DFT results

At the PBEsol level, trigonal Ag2CdSTe (P3m1, No. 156) (cell parameters taken from Na2CdSTe) shows a mean density of states in a window of roughly ±0.2 eV centred on EF of 0.074 states/eV per atom.
According to HSEsol, an isolated sheet of InSiTe3 (in-plane strain: -3%, biaxial) has a calculated minimum direct energy gap of 1.453 eV.
According to Stillinger-Weber (force field), Cd6ZnS3Te4 (R3m) has a G_VRH of 24.92 GPa, a Young's modulus (Voigt–Reuss–Hill average) of 63.93 GPa, a c11 of 81.42 GPa, a c12 of 31.51 GPa, a c13 of 30.95 GPa and a c33 of 92.17 GPa.
According to HSE06, orthorhombic Ta5VCo10 (Immm, No. 71) (-1.5% equibiaxial strain in (001)) has a calculated bandgap of 0.0 eV.
According to PBEsol, orthorhombic La3NbO7 (Cmcm, No. 63) (uniaxial strain ε = +1.6% along [010]) has a ΔE vs. the undeformed cell of 1.409 meV per atom and a uniaxial tensile stress (negative in compression) of 2.133 GPa.
According to HSEsol, cubic CaFe3O4 (Pm-3m, No. 221) (parallel spin configuration) has a total magnetic moment per atom of 1.5 μ_B/atom.
At the r2SCAN level, Mo2NiPt (Pmm2) (at 2 GPa) shows a longest Mo–neighbour distance in the first coordination sphere of 2.829 Å and a dilatation ΔV/V of -0.719 %.
At the HSE06 level, tetragonal Lu5SbBi4 (I4/m, No. 87) (remark: doubtful: it includes the strain energy of another functional's geometry) shows an enthalpy of formation of -1.0 eV/atom.
At the HSE06 level, rhombohedral KSmO2 (R-3m, No. 166) (remark: doubtful: the run may have ended in a false, metastable or unconverged electronic or spin state) shows a highest spin moment of any atom of 5.004 Bohr magnetons.
According to N12, rhombohedral Al5NAs2P2 (R3m, No. 160) has an enthalpy of formation of -0.3 eV/atom.
At the LDA level, Au5Co (Cmmm) (spins ferromagnetic) shows a total magnetic moment per atom of 0.3 μ_B/atom.
According to HSE06, rhombohedral Hf2Nb2WC5 (R3m, No. 160) (-0.8% equibiaxial strain in (0001)) has a calculated bandgap of 0.0 eV.